First-principles data

CaTiO₃-based perovskite alloy with 1 Ba on the Ca sublattice and 1 Hf on the Ti sublattice per 8 formula units, one quasi-random cell, stress-free, space group P1, pseudocubic axes a ≤ b ≤ c; PBEsol on r²SCAN+rVV10 geometries (remark: not checked against measurements); average Born effective charge of O along the a axis: -3.02 e; ⟨Z*bb⟩ of O: -2.88 e; mean cc component of the Born effective charge tensor of O: -2.80 e
SrO/BaO superlattice (rock salt, (111) orientation), 3 and 1 cation planes in turn, stress-free, space group R-3m, pseudocubic axes a ≤ b ≤ c; PBEsol on r²SCAN+rVV10 geometries (remark: not checked against measurements); average Born effective charge of O along the a axis: -2.54 e; ⟨Z*bb⟩ of O: -2.54 e; mean cc component of the Born effective charge tensor of O: -2.54 e